Computed values

crystal & symmetry & case & functional & result \\
\hline
TaMoN & P4/nmm & - & r²SCAN & ρph(300 K) along the best-conducting direction (r2SCAN) 8.80 μΩ·cm \\
V8Ni(100) & I4/mmm & ISPIN = 1 & r²SCAN & surface energy σ 2.84 J/m² \\
Li2PbGeO4 & I-42m & - & r²SCAN & ρ 6.14 g/cm³; decomposition energy (negative if stable) 35 meV per atom; cohesive energy per atom 4.53 eV atom⁻¹ \\
Zr3TaCo8 & R3m & - & r²SCAN & magnetization M 0.76 Bohr magnetons per atom \\